DFT results

| formula | theory | remark | Δ_rH(298 K) [eV] |
|---|---|---|---|
| reaction Mo((CH3)3CN)2(N(CH3)2)2(g) + 8/3 O3(g) → Mo(s) + 2 CH3C(CH2)CH3(g) + 4 CO2(g) + 7 H2(g) + 2 N2(g) | ωB97M-V with measured sublimation enthalpies | this method missed its lab check | -20.69 |